DFT results

According to r2SCAN+D3(BJ), As3SbSTe5 (R3m) (remark: doubtful: the result may have an error that comes from the set-up or the analysis) has a mean first-shell distance ⟨R⟩ for the As site of 2.851 Å.

At the r2SCAN+D3(BJ) level, C<sub>18</sub>H<sub>12</sub>As<sub>4</sub> (P-1) (remark: doubtful: the cells may differ in a second way, such as a distortion that only some of them made, so their differences needn't come from the stated change) shows a mean first-shell distance ⟨R⟩ for the As site of 1.846 Å.

According to r2SCAN, Ba2BiAsO2Te3 (Cm) has a mean first-shell distance ⟨R⟩ for the As site of 1.758 Å.

At the PBEsol level, CeAs<sub>5</sub> (P2<sub>1</sub>/m) shows a mean first-shell distance ⟨R⟩ for the As site of 2.488 Å.

At the HSE06+D3 level, C<sub>8</sub>H<sub>4</sub>As<sub>2</sub> (P2<sub>1</sub>/c) shows a mean first-shell distance ⟨R⟩ for the As site of 1.657 Å.

According to r2SCAN+D3(BJ), As<sub>2</sub>SeS<sub>2</sub>O<sub>2</sub> (C2/c) has a mean first-shell distance ⟨R⟩ for the As site of 2.359 Å.

According to r2SCAN+D3(BJ), SiCAs<sub>2</sub> (Pmn2<sub>1</sub>) (remark: doubtful: the result may have an error that comes from the set-up or the analysis) has a mean first-shell distance ⟨R⟩ for the As site of 2.156 Å.

At the HSE06+D3 level, As<sub>7</sub>PS<sub>12</sub> (Pm) shows a mean first-shell distance ⟨R⟩ for the As site of 2.482 Å.